Computed values

| Compound | Case | Method | Remark | Rigid-host harmonic ω_max of the guest [cm⁻¹] | 2nd highest harmonic eigenfrequency of the guest with the glass immobilised [cm⁻¹] | 3rd highest guest harmonic frequency in the frozen-host approximation [cm⁻¹] | 4th highest harmonic eigenfrequency of the guest with the glass immobilised [cm⁻¹] | 5th highest harmonic eigenfrequency of the guest with the glass immobilised [cm⁻¹] | 6th highest harmonic eigenfrequency of the guest with the glass immobilised [cm⁻¹] |
|---|---|---|---|---|---|---|---|---|---|
| amorphous SiO2 with one OH group to six Si (modelled as Si36O75H6) | one CO2 molecule, at one cell's bottleneck, centred 0.7 Å from the nearest atom of the undisturbed glass, closest contact O to H 1.97 Å, at the transition state | r2SCAN+rVV10 | the glass is a bond-switching model; a lower path may be missing | 2410 | 1350 | 630 | 620 | 210 | 190 |
| porous organosilicate glass (SiCOH) with a CH3:Si ratio of 2:3 (Si27C18O45H54 model) | one CO2 molecule, static structure, most stable location in one simulation box, center-to-nearest-atom distance in undisturbed glass: 2.64 Å, shortest contact: O···H 2.58 Å | r2SCAN+rVV10 | the glass is a bond-switching model | 2410 | 1350 | 640 | 630 | 100 | 80 |
| amorphous SiO2 (low density) | one CH4 molecule, guest at the saddle point in one glass model's migration bottleneck, inside a ring with 9 Si and 9 O members, centred 2.6 Å from the nearest atom before gas insertion, tightest contact H to O 2.38 Å | r2SCAN+rVV10 | the glass is a bond-switching model | 3190 | 3180 | 3150 | 3050 | 1550 | 1540 |
| non-crystalline SiBCN with 8 atom % H (represented by Si28B24N54C8H10) | one CO2 molecule, static structure, most stable location in one simulation box, center-to-nearest-atom distance in undisturbed glass: 2.62 Å, shortest contact: O···H 2.07 Å | r2SCAN+rVV10 | the glass is a bond-switching model; for the intact gas, which may also react with the glass | 2410 | 1350 | 620 | 580 | 170 | 160 |